Calculated properties

crystal  symmetry  system  theory  remark  result
SrCo₂GeP  #8  -  DFT-LDA  -  net magnetic moment 0.00 μB/atom
BeZrIrAl  F-43m  -  mTASK  -  mean electron effective mass 1.06 m_e
Fe₃Co₂PtNi₆  #6  -  SCAN  -  density of states within about 0.4 eV of the Fermi level 0.764 states/eV per atom; spin polarisation near the Fermi level -59.86 %; largest spin moment on one atom 3.046 μB
Ga₆AlInAs₇Sb  #8  -0.5% uniaxial strain parallel to [001]  r2SCAN meta-GGA  -  hole mass (harmonic mean over directions) 0.141 m_e; energy relative to the unstrained cell 0.231 meV/atom; uniaxial stress, positive in tension -0.555 GPa
PtZr₃S₆Se₂  #166  -  MACE-MPA-0+D3(BJ) (machine-learned potential)  -  formation energy -1.13 eV/atom
Mn₄Ni₅  #139  -3% equibiaxial strain in (001)  PBEsol+DMFT  not the ground state  largest lasting moment of a d shell in the paramagnet 3.141 μB; largest instantaneous moment of a d shell 3.397 μB
MnAuCoGe  #216  -  r2SCAN meta-GGA  -  volume 15.0 Å³/atom
Nb₇Cu  #139  [001]–[100] shear strain: +1.8%  BEEF-vdW  -  density of states within about 0.2 eV of the Fermi level 1.083 states/eV per atom
Ga5Al3PSb7  Pmm2  -  DFT-LDA  -  hole mass (harmonic mean over directions) 0.087 m_e
MnPd₂Co  #139  -  DFT (PBEsol)  -  volume 13.3 Å³/atom
C₇H₉NO₂Se  #1  +2.4% uniaxial strain parallel to [001]  rVV10  -  volume 10.0 Å³/atom
Cd₄Hg₂S₅Se  #156  -  DFT (PBEsol)  -  formation energy -0.47 eV/atom